Calculated properties

We ran WC on PtAu (P4/mmm) (remark: doubtful: the cell and its end members may not have kept one structure) and found that its enthalpy of mixing ΔH_mix with respect to pure Fm-3m platinum and Fm-3m gold is 92.20 meV/atom.